With DFT (r2SCAN), we obtain for hexagonal TiPdGe [#189] (+3.6% biaxial strain in the (0001) plane) a density of states within about 0.2 eV of the Fermi level of 0.372 states/eV per atom, an energy relative to the unstrained cell of 19.39 meV/atom and a mean in-plane stress, positive in tension of 5.093 GPa.

With DFT (r2SCAN), we obtain for monoclinic Ag2HgPbSTe3 [#8] a density of states within about 0.2 eV of the Fermi level of 0.221 states/eV per atom.

Calculations on RhAl [P4mm] with DFT (PBEsol) yield a density of states within about 0.2 eV of the Fermi level of 0.534 states/eV per atom.

Calculations on orthorhombic RhCu3 [#25] with optB88-vdW yield a density of states within about 0.2 eV of the Fermi level of 0.698 states/eV per atom.

With DFT (PBEsol), we obtain for tetragonal AuPd2In [#123] a density of states within about 0.2 eV of the Fermi level of 0.186 states/eV per atom, a mean Fermi velocity of 6.379 10⁵ m/s, a shear modulus (Hill average) of 63.24 GPa, a Young's modulus (Hill average) of 168.5 GPa, an elastic constant C11 of 230.6 GPa and an elastic constant C12 of 126.7 GPa.

Calculations on HfRh2Cu [P4/mmm] with hybrid DFT (HSE06) yield a density of states within about 0.2 eV of the Fermi level of 0.458 states/eV per atom, a mean Fermi velocity of 5.002 10⁵ m/s, a shear modulus (Hill average) of 92.01 GPa, a Young's modulus (Hill average) of 240.0 GPa, an elastic constant C11 of 293.1 GPa and an elastic constant C12 of 141.4 GPa.

Calculations on cubic CaYAgZn [#216] with DFT (PBEsol) yield a density of states within about 0.2 eV of the Fermi level of 0.681 states/eV per atom, a shear modulus (Hill average) of 27.86 GPa, a Young's modulus (Hill average) of 71.72 GPa, an elastic constant C11 of 81.92 GPa, an elastic constant C12 of 43.27 GPa and an elastic constant C44 of 35.60 GPa.

With DFT-LDA, we obtain for cubic WMoNiAl [#216] a density of states within about 0.2 eV of the Fermi level of 0.833 states/eV per atom and a mean Fermi velocity of 3.111 10⁵ m/s.

With DFT (r2SCAN), we obtain for Nb4B2SnGe [P-6m2] a density of states within about 0.2 eV of the Fermi level of 0.485 states/eV per atom.

Calculations on hexagonal Zr3NiAgCuAl3 [#174] with hybrid DFT (HSE06) yield a density of states within about 0.2 eV of the Fermi level of 0.334 states/eV per atom.

Calculations on hexagonal Ca2AuCuP2 [#187] with DFT (PBEsol) yield a density of states within about 0.2 eV of the Fermi level of 0.227 states/eV per atom.

With mBEEF, we obtain for tetragonal ordered Hf1.5Ti0.5Pd [#99] a density of states within about 0.2 eV of the Fermi level of 0.625 states/eV per atom.

With rev-vdW-DF2, we obtain for triclinic PdGe2TeS4Se [#1] (on the lattice of PdPt2TeS4Se) a density of states within about 0.2 eV of the Fermi level of 0.208 states/eV per atom.

Calculations on tetragonal Sr2CaAg3 [#123] with DFT (r2SCAN) yield a density of states within about 0.2 eV of the Fermi level of 0.738 states/eV per atom, a Drude plasma energy (mean over directions) of 5.284 eV, a Drude plasma energy (in the basal plane) of 5.436 eV, a Drude plasma energy (along c) of 4.967 eV, a resistivity times mean free path, ρλ (mean over directions) of 11.75 10⁻¹⁶ Ω m² and a resistivity times mean free path, ρλ (in the basal plane) of 11.10 10⁻¹⁶ Ω m².

With DFT (r2SCAN), we obtain for orthorhombic VFe2 [#71] (remark: doubtful) a density of states within about 0.2 eV of the Fermi level of 0.424 states/eV per atom, a mean Fermi velocity of 4.361 10⁵ m/s, a spin polarisation near the Fermi level of 3.67 % and a largest spin moment on one atom of 2.635 μB.

With SCAN, we obtain for SrPt3Ga2 [P6/mmm] a density of states within about 0.2 eV of the Fermi level of 0.255 states/eV per atom.

Calculations on tetragonal PtCu2Ga [#123] with r2SCAN-L yield a density of states within about 0.2 eV of the Fermi level of 0.419 states/eV per atom and a mean Fermi velocity of 6.492 10⁵ m/s.

With DFT (r2SCAN), we obtain for rhombohedral Ti2GeN [#166] (remark: doubtful: the average over energy may be far from the value at the Fermi level itself, and can even change the other way) a density of states within about 0.2 eV of the Fermi level of 0.613 states/eV per atom and a mean Fermi velocity of 4.162 10⁵ m/s.

Calculations on orthorhombic TaPd2 [#71] (-2.25% biaxial strain in the (100) plane) with vdW-DF-cx yield a density of states within about 0.2 eV of the Fermi level of 0.573 states/eV per atom, a mean Fermi velocity of 4.909 10⁵ m/s, an energy relative to the unstrained cell of 16.35 meV/atom and a mean in-plane stress, positive in tension of -7.058 GPa.

Calculations on hexagonal Cd2LaZn3 [#191] with DFT-LDA yield a density of states within about 0.2 eV of the Fermi level of 0.404 states/eV per atom.

With DFT-LDA, we obtain for monoclinic InZn [#12] a density of states within about 0.2 eV of the Fermi level of 0.340 states/eV per atom and a mean Fermi velocity of 13.69 10⁵ m/s.

Calculations on orthorhombic AuPd3In2 [#38] with N12 yield a density of states within about 0.2 eV of the Fermi level of 0.319 states/eV per atom.

With DFT-LDA, we obtain for tetragonal In2NAs [#115] (-2.4% biaxial strain in the (001) plane, other dimensions held) a density of states within about 0.2 eV of the Fermi level of 0.206 states/eV per atom, a mean Fermi velocity of 3.138 10⁵ m/s, an energy relative to the unstrained cell of 15.45 meV/atom and a mean in-plane stress, positive in tension of -5.200 GPa.

Calculations on tetragonal CaZnGa2Al [#119] (+3% biaxial strain in the (001) plane) with r2SCAN+SOC yield a density of states within about 0.2 eV of the Fermi level of 0.232 states/eV per atom and a mean in-plane stress, positive in tension of 3.755 GPa.